First-principles data

We ran TASK on an O vacancy near the interface of SiO2 on Si3N4 (model 2) (2.2 Å into the amorphous SiO2 from interface 1, at a site bonded to 2 Si) (remark: one site in one model; shallow levels aren't counted) and found that its stable charge with the Fermi level at the VBM of amorphous Si3N4 is 0.00 e and its stable charge with the Fermi level at the CBM of amorphous Si3N4 is -1 e.